LiLaSiS₄ (space group I4̄)
functional: r²SCAN+rVV10
magnetic moment per atom: 0.0 μ_B/atom

NaLi3I4 (space group P3m1)
functional: r²SCAN+rVV10
magnetic moment per atom: 0.0 μ_B/atom